First-principles data

According to r2SCAN ΔSCF on r2SCAN+rVV10 geometries, a surface Ga atom (bonded to H and 3 O; 1.9 Å below the adsorbate-free surface's top heavy atom) beside reacted SiH(NMe2)3 (split into C6H18N3Si (on O and Zn) and H (on Ga)) on bare a-InGaZnO4 (coverage 0.86 per nm²) (remark: its lab check passed, but had no case like this; one small patch, and a learned potential made the glass; other products may be lower) has a ΔE_B(Ga 2p3/2) relative to the substrate line of -0.14 eV, a Ga 2p3/2 initial-state shift vs. the substrate line of -0.18 eV and a final-state (screening) contribution to the Ga 2p3/2 binding energy shift from the substrate line of 0.04 eV.